adsorbate-free Cu(111), C atom (bonded to 3 H and O; one of 3 alike) of intact adsorbed PO(OMe)3, surface coverage 1.14 nm⁻²; PBEsol ΔSCF on r2SCAN+rVV10 geometries (remark: its lab check passed, but had no case like this; the hole is probably overscreened in this small cell); C 1s core-level binding energy relative to EF (calibrated against one experimental peak): 287.17 eV
Si0.5Ge0.5(100), with OH on each dimer's Si and H on its Ge, on alternate sides of the row, C atom (in C11H24N3Zr; bonded to H, 2 C and Zr; one of 5 alike) of reacted ZrCp(NMe2)3 (turned into C11H24N3Zr (with H from the slab, on O)), coverage 0.82 per nm²; r2SCAN ΔSCF on r2SCAN+rVV10 geometries (remark: its lab check passed, but had no case like this; one random arrangement of the alloy; other products may be lower); C 1s binding energy (referenced to the vacuum level of the adsorbate-free surface, calibrated to one measured line): 289.30 eV
hydroxylated (0001)-oriented α-Al2O3 slab with 5.1 singly coordinated and 5.1 bridging OH groups per nm², C atom (bonded to H and 2 C) of intact adsorbed acetylacetone (enol), surface coverage 0.73 nm⁻²; r2SCAN ΔSCF on r2SCAN+rVV10 geometries (remark: a bond of the surface opens); C 1s binding energy (referenced to the vacuum level of the adsorbate-free surface, calibrated to one measured line): 290.91 eV
α-cristobalite SiO2(101) surface with 4.9 single silanol groups per nm², C atom (in C10H28GeO2SbSi2; bonded to 3 H and C; one of 2 alike) of the adsorbed product of the step O-Ge(OEt)3* + Sb(SiMe3)3 → O-Ge(OEt)2(Sb(SiMe3)2)* + SiMe3(OEt) (earlier: Ge(OEt)4 binds at O-H and loses OEt as EtOH), surface coverage 0.61 nm⁻²; HSE06 ΔSCF on r2SCAN+rVV10 geometries (remark: its lab check passed, but had no case like this; the product may have lower forms; less sure, as electrons probably drifted into a level that the hole pulls down); C 1s binding energy (referenced to the vacuum level of the adsorbate-free surface, calibrated to one measured line): 290.33 eV
adsorbate-free Ru(0001), C atom (in C7H9; bonded to 2 H and 2 C) of the adsorbed product of the step Ru(EtCp)2 → Ru(EtCp)* + EtCp*, surface coverage 0.99 nm⁻²; RPBE ΔSCF on r2SCAN+rVV10 geometries (remark: its lab check passed, but had no case like this; the product may have lower forms); C 1s core-level binding energy relative to EF (calibrated against one experimental peak): 285.09 eV
amorphous Ta2O5 with 4.7 OH per nm², C atom (in C6H15O3Ti; bonded to H, O and 2 C; one of 2 alike) of the adsorbed product of the step O-Ti(OiPr)3* + H2O → O-Ti(OH)(OiPr)2* + iPrOH (earlier: Ti(OiPr)4 binds at O-H and loses OiPr as iPrOH), coverage 0.79 per nm²; PBEsol ΔSCF on r2SCAN+rVV10 geometries (remark: its lab check passed, but had no case like this; one small patch, and a learned potential made the glass; the surface is metastable, as it has a lower form; the product may have lower forms); C 1s binding energy (referenced to the vacuum level of the adsorbate-free surface, calibrated to one measured line): 290.83 eV
Ge(100)-(2×1), with one H on each dimer atom, C atom (in C9H17N2Zr; bonded to H, 2 C and Zr; one of 5 alike) of the adsorbed product of the step Ge-H* + ZrCp(NMe2)3 → Ge-Zr(C5H5)(NMe2)2* + HNMe2, coverage 0.78 per nm²; PBEsol ΔSCF on r2SCAN+rVV10 geometries (remark: its lab check passed, but had no case like this; the product may have lower forms); C 1s binding energy (referenced to the vacuum level of the adsorbate-free surface, calibrated to one measured line): 289.67 eV
bare Mo(110), C atom (in C10H9Ni; bonded to H and 2 C, and to 2 Mo of the surface) of reacted NiCp2 (split into C10H9Ni (on Mo) and H (on Mo)), coverage 0.89 per nm²; PBEsol ΔSCF on r2SCAN+rVV10 geometries (remark: its lab check passed, but had no case like this; other products may be lower); C 1s core-level binding energy relative to EF (calibrated against one experimental peak): 284.13 eV
hydroxyl-terminated bixbyite In2O3(111) with 3.4 bridging OH groups per square nanometer, C atom (in C6H18N3Sn; bonded to 3 H and N; one of 6 alike) of the adsorbed product of the step O-H* + Sn(NMe2)4 → O-Sn(NMe2)3* + HNMe2, surface coverage 0.56 nm⁻²; HSE06 ΔSCF on r2SCAN+rVV10 geometries (remark: its lab check passed, but had no case like this; the product may have lower forms); C 1s binding energy (referenced to the vacuum level of the adsorbate-free surface, calibrated to one measured line): 290.07 eV
HfO2(001) (monoclinic, aminated, 3.8 bridging NH2 + 3.8 bridging OH per nm²), C atom (bonded to H and 2 C) of intact adsorbed acetylacetone (enol), surface coverage 0.95 nm⁻²; HSE06 ΔSCF on r2SCAN+rVV10 geometries (remark: its lab check passed, but had no case like this; the surface is metastable, as it has a lower form; at best metastable, as a reacted form is lower); C 1s binding energy (referenced to the vacuum level of the adsorbate-free surface, calibrated to one measured line): 289.95 eV
bare (110)-oriented surface of rutile-structured SnO2, C atom (in C9H17HfN2; bonded to 3 H and N; C-N 1.45 Å; one of 3 alike) of reacted HfCp(NMe2)3 (split into C9H17HfN2 (on O) and C2H6N (on Sn)), surface coverage 0.78 nm⁻²; r2SCAN ΔSCF on r2SCAN+rVV10 geometries (remark: its lab check passed, but had no case like this; other products may be lower); C 1s binding energy (referenced to the vacuum level of the adsorbate-free surface, calibrated to one measured line): 291.65 eV
bare GaAs (110) substrate, C atom (bonded to H, 2 C and Pt) of intact adsorbed Pt(MeCp)Me3, surface coverage 0.74 nm⁻²; r2SCAN ΔSCF on r2SCAN+rVV10 geometries (remark: its lab check passed, but had no case like this; partly dissociated, with a bond stretched by over 18%); C 1s binding energy (referenced to the vacuum level of the adsorbate-free surface, calibrated to one measured line): 288.91 eV
bare diamond(100), with symmetric dimers (2×1), C atom (in CH3O; bonded to 3 H and O) of reacted MeOH (split into CH3O (on C) and H (on C)), coverage 0.99 per nm²; HSE06 ΔSCF on r2SCAN+rVV10 geometries (remark: other products may be lower); C 1s binding energy (referenced to the vacuum level of the adsorbate-free surface, calibrated to one measured line): 291.70 eV; XPS chemical shift of C 1s from the substrate component: 0.70 eV
H/Si(100)-(2×1) (1 ML, one H per dimer atom), C atom (in C7H9Mn; bonded to 2 H and 2 C) of the adsorbed product of the step Si-H* + Mn(EtCp)2 → Si-Mn(EtCp)* + EtCpH, surface coverage 0.85 nm⁻²; HSE06 ΔSCF on r2SCAN+rVV10 geometries (remark: its lab check passed, but had no case like this; the product may have lower forms); C 1s binding energy (referenced to the vacuum level of the adsorbate-free surface, calibrated to one measured line): 290.03 eV
fluorinated w-ZnO(10-10), 11.9 F nm⁻², C atom (bonded to H and 2 C; one of 3 alike) of intact adsorbed pyridine, surface coverage 0.75 nm⁻²; r2SCAN ΔSCF on r2SCAN+rVV10 geometries (remark: its lab check passed, but had no case like this; the surface is metastable, as it has a lower form; a bond of the surface opens); C 1s binding energy (referenced to the vacuum level of the adsorbate-free surface, calibrated to one measured line): 291.76 eV
β-Si3N4(0001) with 6.0 NH2 and 6.0 NH per nm², C atom (in a molecule with no bond to the surface; bonded to N and 2 C; C-N 1.35 Å, C-C 1.39 to 1.41 Å) of intact adsorbed benzotriazole, coverage 0.67 per nm²; PBEsol ΔSCF on r2SCAN+rVV10 geometries (remark: its lab check passed, but had no case like this); C 1s binding energy (referenced to the vacuum level of the adsorbate-free surface, calibrated to one measured line): 290.07 eV